Calculated properties

| compound | theory | result |
|---|---|---|
| TiC/HfO$_2$ (3 nm)/SiO$_2$ (0.7 nm) gate stack with 3 vacancies in the oxygen plane, 4 vacancies in the contact plane and 2 O in the second plane | LDA | V$_{th}$ 0.435 V; log10 of the gate leakage J$_{leak}$ -10.3 A/cm²; channel charge density 3.03 10¹²/cm²; EWF 4.66 eV; work of separation (WoS) 9.83 J m-2 |
| WC gate on 2.4 nm HfO$_2$ with a 0.7 nm SiO$_2$ interfacial layer and an oxygen plane incorporating 2 C and 1 N | LDA | V$_{th}$ 0.392 V; channel charge density 4.03 10¹²/cm²; EWF 4.61 eV; work of separation (WoS) 8.46 J m-2 |